DFT results

MS0 gives intermetallic Cu3AuSn2 [P-3m1, No. 164] a heat of formation of 0.1 eV per atom.

PET-OMAD-S (machine-learned potential) predicts that ordered Mg0.75Zn0.25Se [R-3m, No. 166] has a Voigt–Reuss–Hill shear modulus of 37.44 GPa, a VRH-averaged elastic modulus E of 94.57 GPa, a C11 of 115.4 GPa, a C12 of 43.74 GPa, a C13 of 40.24 GPa and a C33 of 118.8 GPa.

HISS predicts that RbAuH2I4 [I222] has an average electron effective mass of 0.36 m₀.

r2SCAN gives LuSSeTl [P-6m2, No. 187] a hole conductivity effective mass (directional harmonic mean) of 0.318 m₀.

HSE06 predicts that CsLi2RbSe4Sn [P2, No. 3] has a D_calc of 3.886 g/cc, an average nearest-neighbour interatomic distance of 2.813 angstrom, a lattice parameter a of 6.364 angstrom, a b lattice parameter of 6.336 angstrom, a lattice constant c of 7.661 angstrom and a conventional-cell β of 112.7 degrees.

r2SCAN gives ordered Sc0.75Al0.25N [I4/mmm, No. 139] (biaxially strained by +0.5% in the (001) plane) an energy difference ΔE with respect to the unstrained lattice of 0.613 meV atom⁻¹ and an average of the two in-plane principal stresses (tension taken as positive) of 2.113 GPa.

PBEsol predicts that GeK2O4Zn [I-4, No. 82] has a heat of formation of -1.7 eV per atom.

PET-MAD-S 1.6 (machine-learned potential) predicts that La3CuAl3Ge2 [P-62m] has a C44 of 53.70 GPa, a ν (Hill average) of 0.328, a longitudinal sound speed in the polycrystalline material of 4.199 km/s, an aggregate shear-wave velocity VS of 2.125 km/s and a Debye temperature from elastic constants of 250.6 K.

PBEsol gives As3Hg2SbSn2 [C2, No. 5] an average DOS within approximately ±0.2 eV of the Fermi level of 0.057 states/eV per atom.

PET-OMat-S (machine-learned potential) predicts that AlAuSe4Si [I-4, No. 82] has a heat of formation of -0.5 eV per atom.

PBEsol gives Al2AsGa3P4 [R3m, No. 160] a C13 of 41.06 GPa, a C33 of 165.3 GPa, a C44 of 42.19 GPa, a ν (Hill average) of 0.255, a HV (empirical estimate) of 7.255 GPa and a longitudinal sound speed in the polycrystalline material of 6.286 km/s.

r2SCAN predicts that intermetallic Ta5Mo [P-3m1, No. 164] (remark: without LO-TO splitting) has a highest Γ-point phonon frequency of 202 cm^-1.

PBEsol gives cesium calcium telluride (Cs2CaTe2) [Ibam, No. 72] a mean atomic volume of 48 Å³/atom.

r2SCAN predicts that barium cadmium selenide (BaCdSe2) [P63/mmc, No. 194] has a mean atomic volume of 29 Å³/atom.

r2SCAN predicts that tantalum titanium vanadium nitride (TaTiV2N4) [Pmm2, No. 25] has a λep of 0.410 and an electron mean free path at 300 K of 3.305 nm.

r2SCAN predicts that intermetallic ZrCuAl [P-6m2, No. 187] has a phonon-limited basal-plane resistivity at 300 K of 35.93 uOhm cm, a phonon resistivity ρph parallel to c at T = 300 K of 89.97 uOhm cm, a λep of 0.261 and an electron mean free path at 300 K of 7.108 nm.